Crystal & Space group & Case & Method & Result & expt. \\
\hline
intermetallic Lu2Co11Ni6 & R-3m, no. 166 & double counting: fixed, kelvin: 600 & PBEsol+DMFT at 600 K with a fixed double counting, paramagnetic & DMFT bandgap Eg in the PM phase 0.0 eV; DFT+DMFT mass enhancement factor 2.2; Sommerfeld constant per formula unit calculated within DMFT 316.9 mJ/(mol K²); maximum single-axis long-lived local moment of the paramagnetic phase from DMFT 1.0 μ_B; largest single-axis instantaneous local moment from dynamical mean-field theory 1.65 μ_B & - \\
intermetallic NaLiMg3Sn2 & C2/m, no. 12 & - & r2SCAN & heat of formation -0.30 eV per atom & - \\
rubidium lithium iron oxide (Rb2LiFeO4) & Cmc2_1, no. 36 & - & r²SCAN+U & density 3.76 g/cm^3; ΔE vs. competing phases 22 meV/atom & - \\
yttrium zinc iron oxide (Y2ZnFeO6) & P2_1/c, no. 14 & element: Fe & r²SCAN, calibrated & ⁵⁷Fe Mössbauer isomer shift δ 0.09 mm/s & - \\
mercury manganese tungsten bromide (HgMnWBr7) & C2, no. 5 & - & r²SCAN+U+rVV10 & density 5.47 g/cm^3 & - \\
Li3V2O5 & P1 & - & r²SCAN+U & theoretical band gap 0.66 eV & - \\
intermetallic GdNiSn & F-43m, no. 216 & - & r2SCAN & highest magnetic moment on any atom 7.11 μ_B; Js 1.37 T; absolute value of the spin polarization at EF 79 %; magnetic energy difference ΔE = E_other − EFM (lowest-energy other order) 11 meV per magnetic atom & - \\
C1 F1 Lu1 N2 & Pmmm, no. 47 & - & an optimally tuned hybrid (PBE-based) & short-range HFX fraction αSR (tuned) 33.2 %; spread Ω of the Wannier function used in the optimal tuning 1.26 Å² & - \\
KLa2V3O9 & C2/m & - & r2SCAN & density 5.91 g/cm^3; ΔE vs. competing phases 18 meV/atom; energy of cohesion 6.27 eV per atom; DOS at the Fermi level 0.22 per eV per atom & - \\
lanthanum titanium sulfide (La2TiS5) & Pba2, no. 32 & - & DD-r²SCANH with spin-orbit coupling & DD-r2SCANH minimum direct gap minus fundamental gap 0.00 eV & - \\
cesium copper oxide (CsCuO) & I4/mmm, no. 139 & - & PBEsol, harmonic & softest optical mode frequency at q = 0 in GGA-PBEsol (negative if unstable) 39 cm^-1; PBEsol maximum zone-center phonon frequency without the nonanalytic term 600 cm^-1; min ωph(q) over cell-doubling q (PBEsol, < 0 if imaginary) 18 cm^-1; GGA-PBEsol frequency of the leading phonon instability (negative, 0 if absent) 0 cm^-1; PBEsol highest phonon frequency ω_max 625 cm^-1; PBEsol mean phonon frequency ⟨ω⟩ 206 cm^-1 & - \\
intermetallic PuSc2Ru & Cmmm, no. 65 & - & PBE & density 8.47 g/cm^3; ΔE vs. competing phases 36 meV/atom; energy of cohesion 4.87 eV per atom; DOS at the Fermi level 1.31 per eV per atom & - \\
I & C2/m, no. 12 & - & r²SCAN+D3 & density 4.99 g/cm^3; ΔE vs. competing phases -2 meV/atom; DOS at the Fermi level 0.09 per eV per atom & I (Cmce): density 4.9 g/cm³ (298 K, rounded value) \\
Cs2SnI6 & Fm-3m & - & PBE & total magnetic moment per atom 0.00 μ_B/atom & - \\
Ba3 S4 Si1 Te1 & Pnma, no. 62 & - & HSEsol & theoretical band gap 3.09 eV & - \\
O5 P1 V1 & P4/n, no. 85 & - & HSE06 & theoretical smallest direct gap 3.70 eV & - \\
sodium palladium antimonide (Na2PdSb2) & Cmcm, no. 63 & - & HSE06 & theoretical band gap 0.60 eV & - \\
Ge1 Ru3 S2 Sn1 & R-3m, no. 166 & - & r2SCAN & theoretical band gap 0.00 eV & - \\
intermetallic TiTa2Ru3 & P-3m1, no. 164 & - & PBE & density 12.69 g/cm^3; ΔE vs. competing phases 14 meV/atom; energy of cohesion 7.42 eV per atom; DOS at the Fermi level 1.32 per eV per atom & - \\
Hg1 N4 P2 & I-4, no. 82 & - & r²SCAN+rVV10 & atomic volume 11.8 Å³ per atom & - \\
Ag2 Ba1 O4 Si1 & I-42m, no. 121 & - & HSE06 & theoretical smallest direct gap 3.18 eV; density 6.24 g/cm^3; ΔE vs. competing phases 82 meV/atom & - \\
tungsten phosphide (W9P) & P4/nmm, no. 129 & - & PBE & theoretical band gap 0.00 eV & - \\
Ba2AuAs & Amm2 & - & r2SCAN & density 6.76 g/cm^3; ΔE vs. competing phases 84 meV/atom; energy of cohesion 3.67 eV per atom; DOS at the Fermi level 0.15 per eV per atom & - \\
scandium titanium nitride (ScTiN2) & R-3m, no. 166 & - & derived from r²SCAN and from the RPA on formation and cohesion (on PBE's orbitals) & formation-energy correction from the random phase approximation 0.17 eV per atom & - \\